rubidium copper hydride RbCuH₂ in Fddd / r2SCAN / bandgap pressure coefficient αP: 38.4 meV/GPa / calculated dE_g/d ln V: -0.82 eV / calculated volume deformation potential of the minimum direct band gap: -0.84 eV / hydrostatic bulk modulus: 21.4 GPa
CaHfS3 in Pnma / r2SCAN / bandgap pressure coefficient αP: -12.0 meV/GPa / calculated dE_g/d ln V: 0.93 eV / calculated volume deformation potential of the minimum direct band gap: 0.93 eV / hydrostatic bulk modulus: 77.0 GPa
Y₂GeMoO₈ in I4̄ / r2SCAN / bandgap pressure coefficient αP: 11.6 meV/GPa / calculated dE_g/d ln V: -1.79 eV / calculated volume deformation potential of the minimum direct band gap: -2.51 eV / hydrostatic bulk modulus: 154 GPa
C₂H₆O₆S₂Zn in Cc / r²SCAN+rVV10 / bandgap pressure coefficient αP: 15.8 meV/GPa / calculated dE_g/d ln V: -0.28 eV / calculated volume deformation potential of the minimum direct band gap: -0.31 eV / hydrostatic bulk modulus: 18.0 GPa
tungsten molybdenum selenide WMoSe₄ in P3̄m1 / r²SCAN+rVV10 / bandgap pressure coefficient αP: -83.1 meV/GPa / calculated dE_g/d ln V: 3.24 eV / calculated volume deformation potential of the minimum direct band gap: -1.05 eV / hydrostatic bulk modulus: 39.0 GPa
Ca4Ni3CoSi8O24 in P2 / r²SCAN+U / bandgap pressure coefficient αP: -5.4 meV/GPa / calculated dE_g/d ln V: 0.65 eV / normalized volume derivative of the magnetic moment, (V/M)(dM/dV): 0.01 / hydrostatic bulk modulus: 120 GPa
rubidium calcium carbonate fluoride (RbCa(CO₃)F) in P6̄2m / r2SCAN / bandgap pressure coefficient αP: 60.2 meV/GPa / calculated dE_g/d ln V: -3.32 eV / calculated volume deformation potential of the minimum direct band gap: -3.32 eV / hydrostatic bulk modulus: 55.1 GPa
α-lithium hexafluorovanadate(III) / r²SCAN+U / bandgap pressure coefficient αP: -6.9 meV/GPa / calculated dE_g/d ln V: 0.42 eV / calculated volume deformation potential of the minimum direct band gap: 0.60 eV / normalized volume derivative of the magnetic moment, (V/M)(dM/dV): 0.00 / hydrostatic bulk modulus: 60.3 GPa
strontium rhodium zirconium oxide Sr₄Rh₂ZrO₉ in P321 / r2SCAN / bandgap pressure coefficient αP: 10.2 meV/GPa / calculated dE_g/d ln V: -1.12 eV / calculated volume deformation potential of the minimum direct band gap: -0.96 eV / hydrostatic bulk modulus: 110 GPa
MgH2P2O6·4H2O in P-1 / r²SCAN+rVV10 / bandgap pressure coefficient αP: 70.3 meV/GPa / calculated dE_g/d ln V: -2.47 eV / hydrostatic bulk modulus: 35.1 GPa
Cd₃O₂S in Cc / r2SCAN / bandgap pressure coefficient αP: 9.5 meV/GPa / calculated dE_g/d ln V: -0.84 eV / calculated volume deformation potential of the minimum direct band gap: -0.84 eV / hydrostatic bulk modulus: 87.7 GPa
K2Mn3(HPO3)4 in R-3m / r²SCAN+U / bandgap pressure coefficient αP: -55.0 meV/GPa / calculated dE_g/d ln V: 3.57 eV / calculated volume deformation potential of the minimum direct band gap: 3.57 eV / normalized volume derivative of the magnetic moment, (V/M)(dM/dV): 0.05 / hydrostatic bulk modulus: 64.9 GPa